HSE06+D3 run on AgNCO (space group Cmcm), +0.8% biaxial strain in the (010) plane (remark: doubtful: it relaxed to a cell whose proportions differ from the given one's by over 8%; without LO-TO splitting) finished: highest zone-center phonon = 2286 cm-1
PET-OMAD-S (machine-learned potential) run on pyrite-type RuTe2, at 3 GPa finished: longitudinal speed of sound in a polycrystal = 5.008 km/s, transverse speed of sound in a polycrystal = 2.866 km/s, elastic Debye temperature = 342.2 K
r2SCAN meta-GGA run on W2Ta2Si7Ge (space group I4mm) finished: volume = 14 Å³/atom
DFT-LDA run on BiAuTe2 (space group R-3m) finished: calculated band gap = 0.5 eV
DFT (PBEsol) run on HfMo2Si6 (space group C222) finished: lowest optical phonon at the zone centre (negative if imaginary) = 131.6 cm⁻¹
r²SCAN+SOC run on Tl2MgGeS4 (space group I-42m) finished: formation energy = -0.8 eV/atom
GW (G0W0 from r²SCAN) run on Sc2InAlN4 (space group P2/m) finished: calculated band gap = 2.6 eV
SG4 run on Pt2SSe (space group P-4m2), -3% uniaxial strain along [110], other dimensions held finished: calculated smallest direct gap = 0.271 eV